aqueous [Ta(NO2)(OH)4(H2O)] complex, distorted octahedral, singlet, ligand bound by 1 O; ligand, in any protonation state: nitrite / B3LYP-D4/C-PCM with no outer waters / bond length between Ta and the ligand O atom: 2.189 Å / d_min(Ta–OH): 1.912 Å / maximum Ta–O bond length to a hydroxide ligand: 1.935 Å / length of the Ta–O(aqua) bond: 2.288 Å